First-principles data

r²SCAN run on tetragonal LaYAl₂ (P4/mmm, No. 123), Pb_Al, 1 in 16 finished: unit-cell parameter a = 3.727 Å, c lattice constant = 7.444 Å, doped-site bond distance d_avg, averaged over the 13 nearest neighbours = 3.437 Å, lattice volume change on a per-atom basis = 1.491 %
r²SCAN run on rhombohedral MgNi₂In₄ (R3̄m, No. 166), Co_Ni, 1 in 8 finished: unit-cell parameter a = 4.312 Å, c lattice constant = 27.00 Å, doped-site bond distance d_avg, averaged over the 8 nearest neighbours = 2.644 Å, lattice volume change on a per-atom basis = 0.006 %
r²SCAN run on tetragonal manganese monoboride (I4₁/amd, No. 141), Ni_Mn, 1 in 16 finished: unit-cell parameter a = 2.962 Å, c lattice constant = 15.25 Å, doped-site bond distance d_avg, averaged over the 7 nearest neighbours = 2.188 Å, lattice volume change on a per-atom basis = -0.418 %
r²SCAN run on Mg7TiH16 (Fm-3m) finished: unit-cell parameter a = 9.352 Å
r²SCAN run on tetragonal Pd₁₂AgSn₃ (P4/mmm, No. 123), In_Sn (site 1 of 2), 1 in 6 finished: unit-cell parameter a = 4.014 Å, c lattice constant = 15.77 Å, doped-site bond distance d_avg, averaged over the 12 nearest neighbours = 2.836 Å, lattice volume change on a per-atom basis = -0.083 %
r²SCAN run on orthorhombic In₃AlP₂As₂ (Amm2, No. 38) finished: unit-cell parameter a = 4.161 Å, lattice constant b = 8.351 Å, c lattice constant = 11.80 Å
r²SCAN run on orthorhombic BaLa₂O₄ (Cmcm, No. 63), P_O (next to 2 Ba and 2 La), 6.25% P finished: unit-cell parameter a = 3.618 Å, lattice constant b = 12.17 Å, c lattice constant = 12.27 Å, doped-site bond distance d_avg, averaged over the 4 nearest neighbours = 2.979 Å, lattice volume change on a per-atom basis = 4.850 %
GGA-PBEsol run on Mg4Ce2PtNi (Pm) finished: unit-cell parameter a = 4.078 Å, lattice constant b = 8.356 Å, c lattice constant = 5.373 Å, density = 6.191 g/cm^3, average nearest-neighbor distance ⟨dNN⟩ = 2.773 Å, mean separation ⟨d⟩ between nickel and its 9 closest neighbors = 2.787 Å
GGA-PBEsol run on monoclinic MgPb₄S₅ (Cm, No. 8) finished: unit-cell parameter a = 7.048 Å, lattice constant b = 12.19 Å, c lattice constant = 16.97 Å
r²SCAN run on Sc6FeZn5 (C2/m), Y substituting for Sc (next to 1 Fe, 6 Sc and 7 Zn), 1 in 12 finished: unit-cell parameter a = 8.165 Å, lattice constant b = 13.94 Å, c lattice constant = 4.663 Å, doped-site bond distance d_avg, averaged over the 14 nearest neighbours = 3.121 Å, lattice volume change on a per-atom basis = 1.880 %
r²SCAN run on hexagonal Ti₂Si₃ (P6₃/mmc, No. 194), W_Ti, 1 in 16 finished: unit-cell parameter a = 3.564 Å, c lattice constant = 14.92 Å, doped-site bond distance d_avg, averaged over the 7 nearest neighbours = 2.575 Å, lattice volume change on a per-atom basis = -0.814 %
r²SCAN run on rhombohedral Mg₄AuSn (R3̄m, No. 166) finished: unit-cell parameter a = 4.649 Å, c lattice constant = 22.86 Å